Computed values

When monoclinic Zr$_{3}$O$_{7}$ (Pc) is calculated with r²SCAN+rVV10, the mass density is 5.32 g cm⁻³, the formation energy with respect to competing phases is 63 meV/atom and the cohesive energy is 7.15 eV per atom.

We ran r²SCAN+rVV10 on monoclinic MgC (P2$_{1}$/m) and found that its mass density is 1.96 g cm⁻³, its formation energy with respect to competing phases is 50 meV/atom, its cohesive energy is 4.71 eV per atom and its electronic DOS g(E$_{F}$) is 0.20 per eV per atom.

When NbCrPt5 (Amm2) is calculated with r²SCAN, the mass density is 17.44 g cm⁻³, the formation energy with respect to competing phases is 29 meV/atom, the cohesive energy is 6.04 eV per atom and the electronic DOS g(E$_{F}$) is 0.59 per eV per atom.

We ran GGA-PBEsol on hexagonal Nb$_{4}$VN$_{6}$ (P-6c2) and found that its mass density is 7.28 g cm⁻³, its formation energy with respect to competing phases is 41 meV/atom and its electronic DOS g(E$_{F}$) is 0.33 per eV per atom.

When monoclinic NbNi$_{3}$P$_{3}$ (Cm) (without spin polarization) is calculated with r²SCAN+rVV10, the mass density is 6.58 g cm⁻³, the cohesive energy is 5.14 eV per atom and the electronic DOS g(E$_{F}$) is 0.292 per eV per atom.

We ran r²SCAN on trigonal Lu$_{4}$Zr$_{2}$MnCo$_{9}$Si$_{2}$ (P-3m1) and found that its mass density is 9.67 g cm⁻³, its formation energy with respect to competing phases is 62 meV/atom, its cohesive energy is 5.00 eV per atom and its electronic DOS g(E$_{F}$) is 0.52 per eV per atom.

We ran r²SCAN on Sr3LaWN5 (P-1) and found that its mass density is 6.01 g cm⁻³, its formation energy with respect to competing phases is 72 meV/atom and its cohesive energy is 5.30 eV per atom.

We ran r²SCAN on orthorhombic Mn$_{2}$Ni$_{3}$Si$_{3}$ (Pbam) and found that its mass density is 6.76 g cm⁻³, its formation energy with respect to competing phases is 169 meV/atom, its cohesive energy is 4.65 eV per atom and its electronic DOS g(E$_{F}$) is 0.44 per eV per atom.

When HfFeSi3 (Amm2) is calculated with r²SCAN, the mass density is 7.24 g cm⁻³, the cohesive energy is 5.36 eV per atom and the electronic DOS g(E$_{F}$) is 0.283 per eV per atom.

When monoclinic MgSiO$_{3}$ (Cc) is calculated with r²SCAN, the mass density is 2.46 g cm⁻³, the formation energy with respect to competing phases is 124 meV/atom and the cohesive energy is 5.92 eV per atom. In the lab, MgSiO3 (phase not stated) shows a density of 3.19 g/cm³ (monoclinic).

We ran r²SCAN on triclinic Ca$_{3}$NbO$_{5}$ (P1) and found that its mass density is 4.16 g cm⁻³, its formation energy with respect to competing phases is 102 meV/atom and its cohesive energy is 6.06 eV per atom.

We ran r²SCAN+rVV10 on monoclinic WRh$_{3}$As$_{5}$ (P2$_{1}$/c) and found that its mass density is 9.77 g cm⁻³, its formation energy with respect to competing phases is 115 meV/atom, its cohesive energy is 4.97 eV per atom and its electronic DOS g(E$_{F}$) is 0.18 per eV per atom.

We ran r²SCAN+U on FeB3O6 (P63/mmc) and found that its mass density is 2.42 g cm⁻³ and its formation energy with respect to competing phases is 81 meV/atom.

We ran r²SCAN on cubic Zn$_{2}$RhIr$_{3}$S$_{8}$ (P-43m) and found that its mass density is 7.12 g cm⁻³, its formation energy with respect to competing phases is 4 meV/atom and its cohesive energy is 4.47 eV per atom.

When LaVMn2 (P4/nmm) is calculated with r²SCAN, the mass density is 6.32 g cm⁻³, the formation energy with respect to competing phases is 39 meV/atom, the cohesive energy is 3.85 eV per atom and the electronic DOS g(E$_{F}$) is 0.69 per eV per atom.

When MgSnO3 (C2/m) (no spin) is calculated with r²SCAN, the mass density is 5.18 g cm⁻³ and the cohesive energy is 4.94 eV per atom.

When monoclinic BaSnSb$_{2}$S$_{6}$ (C2/c) is calculated with r²SCAN, the mass density is 3.87 g cm⁻³ and the cohesive energy is 3.58 eV per atom.

When tetragonal Li$_{2}$Ni$_{5}$MnO$_{8}$ (P4$_{1}$22) is calculated with r²SCANh, the mass density is 5.80 g cm⁻³ and the formation energy with respect to competing phases is 33 meV/atom.

When monoclinic Ga$_{2}$O$_{2}$(SeO$_{3}$) (C2/m) is calculated with r²SCAN+rVV10, the mass density is 5.11 g cm⁻³, the formation energy with respect to competing phases is 15 meV/atom and the cohesive energy is 4.49 eV per atom.

We ran r²SCAN on hexagonal TiNb$_{3}$S$_{6}$ (P6$_{3}$22) and found that its mass density is 4.73 g cm⁻³, its formation energy with respect to competing phases is -38 meV/atom, its cohesive energy is 5.64 eV per atom and its electronic DOS g(E$_{F}$) is 0.04 per eV per atom.

We ran r²SCAN+rVV10 on monoclinic Pd$_{2}$Se$_{3}$ (C2/c) (without spin polarization) and found that its mass density is 7.42 g cm⁻³, its cohesive energy is 3.71 eV per atom and its electronic DOS g(E$_{F}$) is 0.445 per eV per atom.

We ran r²SCAN+rVV10 on monoclinic Ir$_{2}$WTe$_{6}$ (P2$_{1}$/m) and found that its mass density is 9.78 g cm⁻³, its formation energy with respect to competing phases is 93 meV/atom, its cohesive energy is 4.46 eV per atom and its electronic DOS g(E$_{F}$) is 0.48 per eV per atom.

When triclinic Hf$_{3}$S$_{5}$ (P-1) is calculated with r²SCAN+rVV10, the mass density is 7.02 g cm⁻³, the formation energy with respect to competing phases is 0 meV/atom, the cohesive energy is 6.23 eV per atom and the electronic DOS g(E$_{F}$) is 0.30 per eV per atom.

We ran r²SCAN+rVV10 on rhombohedral Bi$_{3}$S$_{5}$ (R-3m) and found that its mass density is 6.33 g cm⁻³, its formation energy with respect to competing phases is 139 meV/atom, its cohesive energy is 3.16 eV per atom and its electronic DOS g(E$_{F}$) is 0.44 per eV per atom.

We ran r²SCAN on orthorhombic Ti$_{2}$O$_{3}$ (Immm) and found that its mass density is 4.55 g cm⁻³, its formation energy with respect to competing phases is -18 meV/atom, its cohesive energy is 6.73 eV per atom and its electronic DOS g(E$_{F}$) is 0.49 per eV per atom. In experiments on Ti2O3 (R-3c), the density is 4.59 g/cm³ and the cohesive energy is 6.7 eV per atom (heat of atomization of crystalline solid).

We ran r²SCAN on Sr12Co4MnGa6IrAs6O18 (C222) and found that its mass density is 6.16 g cm⁻³, its formation energy with respect to competing phases is 31 meV/atom, its cohesive energy is 4.90 eV per atom and its electronic DOS g(E$_{F}$) is 0.18 per eV per atom.

When orthorhombic PtHfIrO$_{6}$ (Pca2$_{1}$) is calculated with r²SCAN, the mass density is 10.91 g cm⁻³, the formation energy with respect to competing phases is 69 meV/atom and the cohesive energy is 5.75 eV per atom.

We ran r²SCAN on Ge2TaO6 (C2/c) and found that its mass density is 7.19 g cm⁻³, its formation energy with respect to competing phases is 53 meV/atom and its cohesive energy is 5.85 eV per atom.

We ran r²SCAN+U on tetragonal Mn$_{13}$O$_{16}$(PO$_{4}$)$_{2}$ (I4$_{1}$22) and found that its mass density is 4.62 g cm⁻³ and its formation energy with respect to competing phases is 16 meV/atom.

We ran GGA-PBEsol on trigonal Fe$_{2}$Al (P-3m1) and found that its mass density is 6.52 g cm⁻³ and its electronic DOS g(E$_{F}$) is 0.59 per eV per atom.

We ran r²SCAN on orthorhombic HfRu$_{5}$Cu$_{2}$ (Pma2) and found that its mass density is 12.08 g cm⁻³, its formation energy with respect to competing phases is 66 meV/atom, its cohesive energy is 5.85 eV per atom and its electronic DOS g(E$_{F}$) is 0.58 per eV per atom.

When trigonal ordered Hf$_{0.2}$Ti$_{0.8}$Se$_{2}$ (P-3m1) is calculated with r²SCAN+rVV10, the mass density is 5.66 g cm⁻³, the formation energy with respect to competing phases is 12 meV/atom, the cohesive energy is 4.90 eV per atom and the electronic DOS g(E$_{F}$) is 0.12 per eV per atom.